According to DFT (r2SCAN), FeRuAlSi in F-43m has a volume of 11.8 Å³/atom.
At the r2SCAN+U level, Sr2CrMoO6 in C2/m shows an electron effective mass m* along a direction tilted 10° from the reciprocal axis a* of 2.8 mₑ, an effective mass of electrons at an angle of 10° to the crystallographic c axis of 3.6 mₑ and an electron effective mass along b of 3.8 mₑ.